Calculations on the gas-phase protolysis ReF6 + N2H4 → Re(NH2NH)F5 + HF with r2SCAN-D4//ωB97X-D3(BJ) (remark: the same calculation in ωB97M-V missed its lab check on activation energies; strong spin-orbit coupling is left out) yield a 298 K activation enthalpy for the doublet channel measured from the separated-reactant asymptote of 0.4 kJ/mol.

With RPBE, we obtain for Nb_6 cluster on the clean TiC(100) surface (lowest-energy isomer identified, without surface reaction) (remark: the same calculation in r2SCAN+rVV10 missed its lab check) an energy released per atom when isolated adatoms aggregate into the cluster (positive if exothermic) of 1.05 eV, an energy cost of splitting off one atom as an isolated adatom of 1.64 eV, a formation energy per atom with respect to bulk metal of 1.06 eV, an average binding energy per atom of the supported cluster, free-atom reference (positive = bound) of 5.32 eV and a splitting energy into 4-atom + 2-atom adsorbed clusters of 1.58 eV.